Simulation summary

crystal & symmetry & case & method & remark & result \\
\hline
a-InGaZnO (In:Ga:Zn = 10:1:1) with one O atom replaced by Cl & - & at an O site originally bonded to In at 2.15 Å, In at 2.15 Å, In at 2.21 Å, In at 2.21 Å & HISS & a learned potential made the glass; not checked against measurements; one site in one model & incorporation energy of ½Cl$_2$ into the O vacancy (initial charge 0, final charge +1, Fermi energy at the CBM, negative if exothermic) -1.05 eV; incorporation energy of ½Cl$_2$ into the O vacancy (initial charge +2, final charge +1, Fermi energy at the CBM, negative if exothermic) -2.04 eV \\
one Y atom on free-standing monolayer 1H-NbS2 with two S vacancies, one in each face and as close as they can be & - & - & rev-vdW-DF2 & the same calculation in r2SCAN+rVV10 missed its lab check; a lower state that displaces an atom of the sheet isn't counted & binding energy at the most stable site, relative to the free atom (positive = bound) 6.58 eV; relative energy of the deepest site (zero: Y atom in its bulk) -2.35 eV; ΔE at the most stable site, relative to an adatom on the defect-free sheet 0.61 eV \\
monoclinic ZrO2 & P21/c & Mg on Zr's site, charge -1, spin 1/2, about C1 symmetry, nucleus: Zr with 7 O at 2.03 to 2.25 Å, 2.2 Å from the atom with the most spin & DD-PBE0 on HSE06 geometries & this charge is never the stable one & ⁹¹Zr quadrupole coupling constant C$_Q$ 16.0 MHz; site spin magnetisation (Voronoi-cell integration) -0.013 electrons \\
the reaction SiCl3CH3* → CH3* + SiCl3* on Ir(111) & - & - & r2SCAN+rVV10//rev-vdW-DF2 & the same calculation in rev-vdW-DF2 missed its lab check; only an estimate, as no saddle converged & activation energy from the adsorbed reactant 0.58 eV; apparent activation energy relative to the gas-phase reactant -0.12 eV \\
a-SiN:H ([H] = 20 at.%, cell composition Si$_{44}$N$_{62}$H$_{26}$) & - & reaction Si-H + CH3OH → Si-OCH3 + H2 of one molecule with one Si-H bond, at one 1.47 Å bond picked as typical, with the attacked Si bonded to H at 1.47, N at 1.69, N at 1.70 and N at 1.71 Å, and the leaving H to 1 Si & rev-vdW-DF2 on r2SCAN+rVV10 geometries & the same calculation in r2SCAN+rVV10 missed its lab check on reaction energies; the glass is a bond-switching model & final-state energy relative to the free reactant molecule and pristine glass (by-product in the gas phase, negative if exoergic) -0.30 eV \\
Kr + Sb system (two neutral atoms in free space) & - & lowest electronic state found, relative to the separate atoms & scalar-relativistic ωB97M-V & not checked against measurements & interaction energy at a separation of 0.3 Å 10824.4 eV; interaction energy at a separation of 0.35 Å 7394.0 eV; interaction energy at a separation of 0.4 Å 5176.5 eV; interaction energy at a separation of 0.45 Å 3657.2 eV; interaction energy at a separation of 0.5 Å 2669.2 eV; interaction energy at a separation of 0.6 Å 1535.7 eV \\
single B dopant replacing a host atom 2.1 Å under the Ru(0001) surface & - & - & rev-vdW-DF2 & - & signed vertical distance of B above the clean slab's top atoms -2.02 Å; off-site displacement of B 0.62 Å; r(B–nearest Ru) 2.25 Å; partial charge on B from Bader analysis -0.01 e; maximum host-atom displacement 0.18 Å \\
methylated a-SiO$_2$ representing SiOCH, with surface densities of 2.8 nm⁻² for Si-CH$_3$ and 1.4 nm⁻² for OH & - & reaction Ru(tmm)(CO)3 → Ru(tmm)(CO)2* + CO (Ru(tmm)(CO)3 = tricarbonyl(trimethylenemethane)ruthenium) at a full inhibitor layer of tris(dimethylamino)(methyl)silane (bound by SiMe(NMe2)3 + H* → SiC5H15N2* + C2H7N; 0.7 per nm²), 1.45 nm² cell, gas at 10 Pa & transition-state theory on optB88-vdW//r2SCAN+rVV10 & not checked against measurements; one patch of a glass that a learned potential made; the slab may have a lower form; with estimated vibrations & lg(r$_{net}$ / s⁻¹) per site, competing pathways excluded, T = 150 °C -14.7; lg(r$_{net}$ / s⁻¹) per site, competing pathways excluded, T = 250 °C -12.0; lg(r$_{net}$ / s⁻¹) per site, competing pathways excluded, T = 350 °C -10.2 \\